DFT results

According to SevenNet-0 (machine-learned potential), ZrInSe (space group P4/nmm, No. 129) has a mean atomic volume of 22.2 Å3/atom. According to PET-OMAD-S+D3(BJ) (machine-learned potential), MgHgPb2As3P (space group P1, No. 1) has a mean atomic volume of 27.4 Å3/atom. At the DFT-PBEsol level, PbSi7C2Ge6 (space group Imm2, No. 44) (-0.8% [001] uniaxial strain) shows a frequency of the lowest Γ-point optical mode (negative values denote imaginary frequencies) of 20.72 cm^-1. At the PET-MAD-S 1.6 (machine-learned potential) level, ZnAlPS (space group R3m, No. 160) (+1% equibiaxial strain in (10-10)) shows a mean atomic volume of 20.3 Å3/atom. According to DFT-r2SCAN, CuGaSn (space group F-43m, No. 216) has a mean atomic volume of 18.9 Å3/atom. At the r²SCAN+rVV10 level, WMoSe3Te (space group P3m1, No. 156) shows a calculated energy band gap of 0.65 eV. According to DD-RSH-CAM, Cs2SeI4 (space group I4/mmm, No. 139) has a calculated energy band gap of 3.59 eV. According to DFT-HSE06, CsNa2P (space group Pmmn, No. 59) has a calculated energy band gap of 0.93 eV. At the PET-OMat-S (machine-learned potential) level, Sc2Ti2SiGe (space group Imma) shows a G_Hill of 51.85 GPa, an E_VRH of 131.7 GPa, a Γ-point frequency of the computational cell's topmost phonon branch of 316.5 cm^-1, an energy relative to the composition-weighted average of ScTiSi and ScTiGe in their P4/nmm forms of 0.771 meV per atom, a Poisson's ratio from the Hill-averaged bulk and shear moduli of 0.270 and an aggregate compressional wave velocity V_P of 6.183 km s⁻¹. According to LAK, MgLaNi2P2 (space group P-3m1, No. 164) (-0.5% equibiaxial strain in (11-20)) has a D(E) averaged from about 0.2 eV below to about 0.2 eV above E_F of 0.464 states/eV per atom. At the HSE06+BSE level, Cs2TlCl3 (space group Immm, No. 71) shows a binding energy E_b of the lowest-energy direct exciton of 1.277 eV, an excitation energy of the lowest-lying bright excitonic state of 3.826 eV and an index of refraction n at a wavelength of 589 nm accounting for electron-hole attraction of 1.928. According to TASK, Sr2MgSb2 (space group Cmc2_1, No. 36) (-1.6% [001] uniaxial strain) has a calculated smallest valence-to-conduction band gap at the same k-point of 2.036 eV. At the vdW-DF3-opt1 level, MnAl5 (space group P-62m, No. 189) (+1.5% biaxial (0001) strain at constant perpendicular cell length) (remark: without LO-TO splitting) shows an ω_max(Γ) of 401 cm^-1. At the DFT-r2SCAN level, Mg2GaBiO6 (space group R3, No. 146) shows a ΔH_f of -2.03 eV atom⁻¹. At the PET-OMAD-S (machine-learned potential) level, TiPtSi (space group P6_3mc, No. 186) shows a Debye temperature (elastic) of 341.5 K. At the TPSSh level, Ag2Sc2S3Se (space group C2, No. 5) shows a calculated smallest valence-to-conduction band gap at the same k-point of 2.804 eV. At the DFT-HSE06 level, La2InAl (space group P4/mmm) shows a ΔH_f of -0.53 eV atom⁻¹. According to DFT (LDA), α-arsenic has a D(E) averaged from about 0.2 eV below to about 0.2 eV above E_F of 0.051 states/eV per atom. According to DFT-r2SCAN, Nb5Cr (space group Cmmm, No. 65) (-1.2% equibiaxial strain in (010)) (remark: without LO-TO splitting) has an ω_max(Γ) of 246 cm^-1. According to DFT-HSE06, BaZn2GeGa (space group I4mm, No. 107) has an incompressibility of 54 GPa. According to r²SCAN+D3(BJ), Al2NP (space group P-4m2, No. 115) has a CBM effective mass of 0.34 m₀. According to DD-r²SCANH, BeZn4Se2Te3 (space group Cm) (at 1 GPa) has a calculated energy band gap of 2.54 eV. According to PET-OMat-S+D3(BJ) (machine-learned potential), hexagonal BaBr2 (space group P-62m) (+3% uniaxial strain along [1-100], other dimensions held) has a strain energy of 4.164 meV per atom and an axial stress under uniaxial loading (tensile positive) of 1.261 GPa. At the DFT-HSE06 level, In3AlAs3Sb (space group Pmm2, No. 25) (P = 2 GPa) shows an a-axis lattice constant of 4.270 Å, a b-axis lattice constant of 8.569 Å, a unit-cell parameter c of 6.010 Å, a mass per unit volume of 5.422 g/cc, a mean nearest-neighbor separation of 2.561 Å and a distance from arsenic to the closest atom in its first coordination shell of 2.459 Å. According to HISS, HfTeH2 (space group R3m, No. 160) has a Debye temperature (elastic) of 371.4 K. At the r²SCAN+SOC level, TiPtAl (space group P6_3/mmc, No. 194) (-1.2% [11-20] uniaxial strain) shows a D(E) averaged from about 0.2 eV below to about 0.2 eV above E_F of 0.623 states/eV per atom. At the GW (G0W0 from PBE) level, half-Heusler lithium zinc arsenide (space group F-43m, No. 216) shows a calculated smallest valence-to-conduction band gap at the same k-point of 1.444 eV. Experiment gives it a band gap of 1.51 eV. According to DFT-PBEsol, ordered InP0.8Sb0.2 (space group Cm, No. 8) (+2% [100] uniaxial strain) has a strain energy of 3.013 meV per atom and an axial stress under uniaxial loading (tensile positive) of 1.804 GPa. According to PET-OMAD-S (machine-learned potential), In3AlP2Sb2 (space group Cm) (remark: without LO-TO splitting) has an ω_max(Γ) of 346 cm^-1. At the r²SCAN+D3(BJ) level, TiGeN2O (space group Cc, No. 9) shows a CBM effective mass of 2.15 m₀. At the LDA (VWN) level, Hf2GeN (space group P6_3/mmc, No. 194) shows a D(E) averaged from about 0.2 eV below to about 0.2 eV above E_F of 0.366 states/eV per atom. According to TPSS, LaY3C8 (space group Immm, No. 71) has a D(E) averaged from about 0.4 eV below to about 0.4 eV above E_F of 0.289 states/eV per atom.